rutile titanium dioxide (P42/mnm, no. 136), Ru-on-Ti substitution, charge +3, spin 1/2, about Cs symmetry, nucleus: Ti with 6 O at 1.88 to 2.14 Å, 3.68 Å from the atom with the most spin, mean of 4 alike | HSE06 (remark: hardly checked against measurements for such a metal) | principal value of A(⁴⁷Ti) with the smallest magnitude: -1.52 MHz | principal titanium-47 hyperfine parameter of intermediate magnitude: -1.56 MHz | largest-magnitude principal value of the ⁴⁷Ti hyperfine tensor: -2.37 MHz | core-polarization contribution to the ⁴⁷Ti isotropic hyperfine coupling: 0.07 MHz
β-Si3N4 (10-10) with surface densities of 4.5 nm⁻² for NH2 and 4.5 nm⁻² for NH, C atom (bonded to 3 H and N; one of 8 alike) of intact adsorbed Hf(NMe2)4, coverage 0.76 per nm² | r2SCAN on r2SCAN+rVV10 geometries | Bader charge on C in the ground state: 0.37 e | Bader charge on C in the core-hole state, including the charge of the hole: -0.76 e | increase in the adsorbate's Bader electron population with the core hole (an overestimate of the charge transfer): 0.09 | CLS_max − CLS_min for C 1s over like atoms (initial state): 0.58 eV
bare Cu2O (111) substrate, Hf atom (bonded to 3 N and 5 C, and to O of the surface) of intact adsorbed HfCp(NMe2)3, coverage 0.81 per nm² | PBEsol ΔSCF on r2SCAN+rVV10 geometries (remark: its lab check passed, but had no case like this; another termination may be more stable; the surface is metastable, as it has a lower form; partly dissociated, with a bond stretched by over 18%; its calibration, in a metal, may not carry over; less sure, as electrons probably drifted into a level that the hole pulls down; less sure for a transition metal in a compound) | Hf 4f7/2 binding energy (referenced to the vacuum level of the adsorbate-free surface, calibrated to one measured line): 20.98 eV
uncoated TiC(100) substrate, ordered monolayer of the thiol C6H6S (R-SH → RS* + ½ H2, R = phenyl), 3.06 molecules per nm², 2 per cell | optB88-vdW on rev-vdW-DF2 geometries (remark: not checked against measurements) | reaction energy per molecule relative to the uncoated surface and gas-phase molecules (negative = favorable): -1.25 eV
the reaction SiClF3* → SiF3* + Cl* on Ni/Si-terminated NiSi(010) (axes b < a < c) | rev-vdW-DF2 (remark: not checked against measurements) | reaction energy for separately adsorbed reactants and products: -0.97 eV
polar Pca2₁ phase of Hf0.5Zr0.5O2 with 6.25 cat.% Na and compensating vacancies on 4.69% of O sites, stress-free, one quasi-random Hf15Zr15Na2O61 cell | r2SCAN+rVV10 | effective coordination number of oxygen: 3.3 | average bond length of O: 2.132 angstrom
a single Co adatom on one layer of pseudomorphic Co on Ru(0001) | PBEsol (remark: not checked against measurements; it's partly embedded in the top layer; the added element's arrangement is assumed) | adatom–substrate atom exchange barrier: 0.417 eV
the reaction CH3N* → CH2N* + H* on Si/Ti-terminated Ti5Si3(0001) | r2SCAN+rVV10//rev-vdW-DF2 (remark: the same calculation in rev-vdW-DF2 missed its lab check; run without spin, with rev-vdW-DF2's change with spin added; the program warned about an electronic state) | activation barrier relative to the adsorbed reactant: 0.87 eV
layered hexagonal (held flat) GaN with Be on 16.7% of the cation sites and Zr on 16.7% of the cation sites, stress-free, one quasi-random Ga32Be8Zr8N48 cell | LDA (remark: not checked against measurements) | a lattice parameter: 3.278 angstrom | unit-cell parameter c: 4.702 angstrom
(101)-oriented alpha-cristobalite SiO2 with 4.9 Q3 Si-OH surface sites per nm², band of the O-H stretch of weakly hydrogen-bonded OH bonded to Si (the higher in wavenumber of 2 such; 2 modes per cell) at the reacting site before the step O-SiMe3* + BCl3 → O-BCl2* + SiMe3Cl (earlier: SiMe3(NMe2) binds at O-H and loses NMe2 as HNMe2), 1.6 nm² cell | PBEsol (remark: not checked against measurements; rough, from few k-points) | per-cell infrared absorption intensity summed over x and y in the surface plane: 890 km/mol
Na substituted at the Mo position in non-crystalline MoN, mean over sites | RPBE on r2SCAN geometries (remark: not checked against measurements; a learned potential made the glass) | substitution energy with bulk Na and bulk Mo as reference states: 1.19 eV
4H-SiC (P63mc), Cl on C's site next to vanadium (V, which isn't a vacancy) on Si's site, 4H polytype, charge +3, spin 1/2, on the quasi-cubic site of C and the quasi-cubic site of Si, about Cs symmetry, nucleus: Cl with 3 Si at 2.30 to 2.31 Å and 1 V at 2.47 Å, part of the defect, 2.47 Å from the atom with the most spin | r2SCAN on HSE06 geometries (remark: the isotropic part lacks core polarization; in a test radical the isotropic part was over 25% off the all-electron value) | isotropic part of the ³⁵Cl hyperfine interaction: -2.64 MHz | ³⁵Cl dipolar hyperfine constant T (A∥ = a_iso + 2T): -0.33 MHz
wurtzite aluminum nitride (P63mc, no. 186), Mo-on-Al substitution, charge +1, spin 1, about C3v symmetry, nucleus: Mo with 4 N at 1.96 to 2.06 Å, part of the defect and with the most spin | DD-PBE0 on HSE06 geometries | spin-up minus spin-down electron count in the atom's Voronoi cell: 1.560 electrons
zinc blende gallium arsenide, missing Ga atom adjacent to a N-on-As substitution, charge -3, C3v symmetry, local vibrational mode: the highest of 2, 2-fold degenerate | HSE06 at r2SCAN's lattice | vibrational wavenumber in the harmonic approximation using a cell with 64 sites and a single k point: 619 cm^-1
polar orthorhombic Hf0.5Zr0.5O2(001) thin film (space group Pca2_1) with silicon-terminated CoSi2(001) top and bottom electrodes shorted together, 8 cation planes thick, ordered alloy, fluorite-type CoSi2 strained to fit the film, abrupt single-domain model, polarization counted from cubic fluorite, with 1/2 H added for each outermost cation at its top interface, polarized toward the top interface | r2SCAN+rVV10 (remark: not checked against measurements) | average out-of-plane polar cation–anion displacement in the bulk: 0.29 angstrom
LiF(100), ligand transfer F* + Htfac → tfac* + HF (tfac = trifluoroacetylacetonate), which hands tfac to a top Li atom (originally bonded to 5 F), 1.18 nm² cell | r2SCAN+rVV10 (remark: the saddle may be that of another motion) | TS Bader partial charge on the reacting Li atom: 0.92 e | TS Bader partial charge on the reacting F atom: -0.80 e | TS Bader partial charge on the reacting H atom: 0.75 e
unsupported 3-cation-layer Hf0.5Zr0.5O2 (-111) slab cleaved from the monoclinic P21/c phase, Hf and Zr in alternate planes, with 4 × (O replaced by 2 F) on each face per 44 Å² cell | r2SCAN+rVV10 (remark: not checked against measurements) | surface stress along the 6.73 Å cell edge (tensile positive): -0.25 N/m | surface stress σ_s perpendicular to the 6.73 Å cell vector (negative if compressive): -1.32 N/m | magnitude of the surface shear stress along the 6.73 Å cell edge: 0.62 N/m
monoclinic hafnia (P21/c, no. 14), Si-on-Hf substitution adjacent to a Ca-on-Hf substitution, in its lowest form at each charge | HSE06 (remark: not checked against measurements) | defect relaxation volume in charge state -2 at E_F = E_VBM: 8.7 Å³ | relaxation volume in charge state -2 with the Fermi level at the conduction band minimum: 8.6 Å³ | rate of change of the formation energy with equibiaxial tensile strain in (001), charge -2, Fermi level at the top of the valence band: -137 meV/% | formation energy change per unit tensile strain under [100] uniaxial stress, q = -2, E_F at the valence band maximum: -184 meV/%
silicon-I, substitutional Ga adjacent to substitutional Au, charge +1, spin 1/2, about Cs symmetry, nucleus: Si with 3 Si at 2.34 to 2.37 Å and 1 Ga at 2.39 Å, 6.12 Å from the atom with the most spin | HSE06 | spin-up minus spin-down electron count in the atom's Voronoi cell: 0.032 electrons | spin-up minus spin-down s occupation in the atom's PAW sphere: 0.002 electrons | site-projected net spin of p character (PAW sphere): 0.014 electrons
interstitial boron at the metastable variant of the coincidence interface of θ-phase CuAl2(001) with Al termination and TaN(0001) with the WC structure and N termination, most stable interstitial site that displaces no host atom, one solute atom per 1.08 nm², matched at 3:15 surface cells, rotated by 15°, TaN strained by 0.1% and -3.7% | r²SCAN (remark: not checked against measurements; an idealized interface, with no sites tried inside the TaN; the clean interface may be only metastable; a lower structure may exist) | interstitial segregation energy with respect to bulk CuAl2 (negative if segregation is exothermic): -0.43 eV
clean (110) surface of tungsten, C atom (in CH3; bonded to 3 H, and to 3 W of the surface; one of 3 alike) of the adsorbed product of the step AlMe* → Al* + Me* (earlier: AlMe3 monomer dissociates at its bond to Me, then the fragment gives Me to the face), coverage 0.88 per nm² | RPBE ΔSCF on r2SCAN+rVV10 geometries (remark: its lab check passed, but had no case like this; the product may have lower forms) | BE(C 1s) relative to the Fermi edge with single-line experimental calibration: 284.48 eV
substitutional Ag at the Si site 5.4 Å below the Sc-terminated ScSi(010) surface, axes c < a < b | BEEF-vdW on rescaled rev-vdW-DF2 geometries (remark: the same calculation in rev-vdW-DF2 missed its lab check on pure metals) | substitutional formation energy E_form (Ag supplied by solid silver, Si removed to solid silicon): 1.97 eV
amorphous mixed oxide of indium, gallium and zinc in the atomic proportions 2:1:3, Ga atom (neighbours O at 1.82, 1.83, 1.84 and 1.87 Å; nearest metal Zn at 2.96 Å), defect-free, quenched sample 5 | r2SCAN ΔSCF (remark: not checked against measurements; a learned potential made the glass) | ΔE_B(Ga 2p) with respect to the pristine-film Ga average: -0.03 eV
amorphous mixed oxide of indium, gallium and zinc in the atomic proportions 2:3:1, Ga atom (bonded to 4 O at 1.82 to 1.93 Å), defect-free, quenched sample 3 | HSE06 on r2SCAN geometries (remark: such values missed their lab check; a learned potential made the glass) | gallium-71 quadrupolar coupling C_Q: 21.3 MHz